First-principles data

r2SCAN run on orthorhombic IrSi (Pnma, #62), bound P–vacancy pair, with the vacancy on the Si site,, phosphorus with 6 Ir and 2 Si in its coordination shell finished: P LVM energy (lowest of 3 modes, fixed host) = 37 meV, second-lowest of the three local vibrational mode energies of P (host atoms fixed) = 43 meV, highest of the three localised-mode energies of phosphorus (frozen host) = 46 meV